RPBE//rev-vdW-DF2 run on MoH(CO)(a) → MoH(a) + CO(a) on the molybdenum (110) surface finished: intrinsic activation energy of the surface step, from the adsorbed reactant = 0.51 eV
r2SCAN+rVV10//rev-vdW-DF2 run on surface dissociation step CH3CH(CH2)CH3* + * → CH3C(CH2)CH3* + H* on Al/Rh-terminated RhAl(110) (remark: the same calculation in rev-vdW-DF2 missed its lab check) finished: intrinsic activation energy of the surface step, from the adsorbed reactant = 0.41 eV
rev-vdW-DF2 run on reaction Ir(Me-amd)(CO)2* → Ir(CO)2* + Me-amd* on Si-terminated IrSi(011) (axes b < a < c), Me-amd: N,N'-dimethylacetamidinate (remark: this method missed its lab check) finished: intrinsic activation energy of the surface step, from the adsorbed reactant = 0.22 eV, apparent activation barrier, referenced to the gas-phase reactant = -3.35 eV
RPBE//rev-vdW-DF2 run on the reaction AlClF* → AlCl* + F* on Al/Ir-terminated IrAl(110) finished: intrinsic activation energy of the surface step, from the adsorbed reactant = 1.06 eV
optB88-vdW//rev-vdW-DF2 run on the reaction CHCHCHCHC* → CHCHCHC* + CH* on Si-terminated TiSi(210) (axes b < c < a) (remark: the same calculation in rev-vdW-DF2 missed its lab check; the barrier may be too low, as DFT didn't follow the whole path) finished: intrinsic activation energy of the surface step, from the adsorbed reactant = 1.23 eV
optB88-vdW//rev-vdW-DF2 run on Cu(CH3CH(CH3)NC(CH3)NC(CH3)CH3)* → Cu* + CH3CH(CH3)NC(CH3)NC(CH3)CH3* on Cu(111) (remark: the same calculation in rev-vdW-DF2 missed its lab check) finished: intrinsic activation energy of the surface step, from the adsorbed reactant = 1.19 eV
r2SCAN+rVV10//rev-vdW-DF2 run on Al(C2H5)3F_ad → Al(C2H5)3_ad + F_ad on Al-terminated γ-TiAl (110) (remark: the same calculation in rev-vdW-DF2 missed its lab check; the surface itself rearranges; DFT didn't follow the whole path; the slab's lower magnetic state isn't used) finished: intrinsic activation energy of the surface step, from the adsorbed reactant = 0.89 eV
r2SCAN+rVV10//rev-vdW-DF2 run on carbon-depositing step CC(O)O* → CO2* + C* on the (0001) face of ruthenium (remark: the same calculation in rev-vdW-DF2 missed its lab check) finished: intrinsic activation energy of the surface step, from the adsorbed reactant = 0.46 eV
RPBE//rev-vdW-DF2 run on AlH2(N(CH3)3)* → AlH2* + N(CH3)3* on Al/Co-terminated CoAl(110) finished: intrinsic activation energy of the surface step, from the adsorbed reactant = 0.59 eV
rev-vdW-DF2 run on the reaction SiCl2* → SiCl* + Cl* on Si-terminated C54-TiSi2(111) precovered with 17.6 Si per nm², 1.36 nm² cell (remark: this method missed its lab check on clean surfaces' barriers; the surface itself rearranges; the layer rearranges into a lower form than its reference; the layer has a lower arrangement that the search missed; the search may have missed a lower arrangement of the layer) finished: intrinsic activation energy of the surface step, from the adsorbed reactant = 0.80 eV
r2SCAN+rVV10//rev-vdW-DF2 run on the reaction SiHN(CH3)2* → SiN(CH3)2* + H* on Si-terminated tetragonal MoSi2(112) (remark: the same calculation in rev-vdW-DF2 missed its lab check; the surface itself rearranges; a lower path, on which other bonds change too, may exist; the barrier may be too low, as DFT didn't follow the whole path) finished: intrinsic activation energy of the surface step, from the adsorbed reactant = 0.98 eV
optB88-vdW//rev-vdW-DF2 run on the reaction Ti(CH3)Cp2* → Ti(CH3)(Cp)* + (Cp)* on Al-terminated Al3Ti(110) (remark: the same calculation in rev-vdW-DF2 missed its lab check; DFT didn't follow the whole path) finished: intrinsic activation energy of the surface step, from the adsorbed reactant = 1.24 eV
optB88-vdW//rev-vdW-DF2 run on reaction Co(iPr-dad)2* → Co(CH3CH(CH3)NCHCNCH(CH3)CH3)(iPr-dad)* + H* on Co/Si-terminated CoSi(100), iPr-dad: 1,4-diisopropyl-1,4-diazabutadiene (remark: the same calculation in rev-vdW-DF2 missed its lab check; an adsorbed state has a lower form, perhaps behind a barrier) finished: intrinsic activation energy of the surface step, from the adsorbed reactant = 0.85 eV
r2SCAN+rVV10//rev-vdW-DF2 run on SiBrCH3* → CH3* + SiBr* on Si-terminated NbSi2(10-12) (remark: the same calculation in rev-vdW-DF2 missed its lab check) finished: intrinsic activation energy of the surface step, from the adsorbed reactant = 1.16 eV
optB88-vdW//rev-vdW-DF2 run on CH2F2* dissociation to CHF2* + H* at the (111) surface of rhodium (remark: the same calculation in rev-vdW-DF2 missed its lab check) finished: intrinsic activation energy of the surface step, from the adsorbed reactant = 0.77 eV, apparent activation barrier, referenced to the gas-phase reactant = 0.48 eV
r2SCAN+rVV10//rev-vdW-DF2 run on the reaction TaF5* → TaF4* + F* on Si-terminated TaSi2(10-12) (remark: the same calculation in rev-vdW-DF2 missed its lab check; the barrier may be too low, as DFT didn't follow the whole path) finished: intrinsic activation energy of the surface step, from the adsorbed reactant = 0.42 eV, apparent activation barrier, referenced to the gas-phase reactant = -0.50 eV
RPBE//rev-vdW-DF2 run on CHNH2* → NH2* + CH* on Si-terminated PtSi(011) (lattice parameters b < a < c) finished: intrinsic activation energy of the surface step, from the adsorbed reactant = 1.32 eV
optB88-vdW//rev-vdW-DF2 run on the reaction EtCpH* → (EtCp)* + H* on Ru/Si-terminated CsCl-type RuSi(110), EtCpH: 1-ethylcyclopentadiene (remark: the same calculation in rev-vdW-DF2 missed its lab check) finished: intrinsic activation energy of the surface step, from the adsorbed reactant = 0.89 eV, apparent activation barrier, referenced to the gas-phase reactant = -0.45 eV
rev-vdW-DF2 run on HCOOH* dissociation to COOH* + H* at the (111) surface of iridium (remark: this method missed its lab check) finished: intrinsic activation energy of the surface step, from the adsorbed reactant = 0.65 eV, apparent activation barrier, referenced to the gas-phase reactant = -0.09 eV
r2SCAN+rVV10//rev-vdW-DF2 run on reaction Rh(CH3C(O)CHC(CH2)O)* → Rh* + CH3C(O)CHC(CH2)O* on Si-terminated MnP-type RhSi(011) (axes b < a < c) (remark: the same calculation in rev-vdW-DF2 missed its lab check) finished: intrinsic activation energy of the surface step, from the adsorbed reactant = 1.19 eV
r2SCAN+rVV10//rev-vdW-DF2 run on SiH3I_ads → SiH3_ads + I_ads on silicon-terminated CoSi2(111) (remark: the same calculation in rev-vdW-DF2 missed its lab check) finished: intrinsic activation energy of the surface step, from the adsorbed reactant = 0.53 eV, apparent activation barrier, referenced to the gas-phase reactant = 0.13 eV
r2SCAN+rVV10//rev-vdW-DF2 run on surface dissociation step SiClI2* + * → SiClI* + I* on Ni/Si-terminated NiSi(111) (remark: the same calculation in rev-vdW-DF2 missed its lab check) finished: intrinsic activation energy of the surface step, from the adsorbed reactant = 0.06 eV
RPBE//rev-vdW-DF2 run on reaction Al(N(CH3)2)2(iPr-amd)* → Al(N(CH3)2)2* + iPr-amd* on Al-terminated θ-CuAl2(001), iPr-amd: N,N'-diisopropylacetamidinate (remark: the surface itself rearranges; a much lower path may exist; DFT didn't follow the whole path) finished: intrinsic activation energy of the surface step, from the adsorbed reactant = 2.29 eV, apparent activation barrier, referenced to the gas-phase reactant = 2.18 eV
rev-vdW-DF2 run on dissociation of WO(N(CH3)2)* into W(N(CH3)2)* and O* on the W(110) surface (remark: this method missed its lab check) finished: intrinsic activation energy of the surface step, from the adsorbed reactant = 1.18 eV